DFT results

We ran DFT-HSE06 on an O vacancy with added H near the interface of amorphous Al2O3 on amorphous In3GaZn2O8 (0.4 Å into the amorphous In3GaZn2O8 from interface 1) (remark: one site in one model; a lower structure may be missing; the passivant doesn't stay bonded at the defect; its depth differs with its charge; not checked against measurements) and found that its E_B, positive when bound, relative to interstitial H 5.3 Å deep in amorphous In3GaZn2O8, E_F = E_VBM of amorphous In3GaZn2O8 is -0.84 eV, its binding energy versus interstitial H 5.3 Å into amorphous In3GaZn2O8, positive if bound, E_F at the center of the a-In3GaZn2O8 band gap is -0.84 eV and its binding energy (positive if bound) relative to interstitial H 5.3 Å into the amorphous In3GaZn2O8, Fermi level at the CBM of amorphous In3GaZn2O8 is -0.84 eV.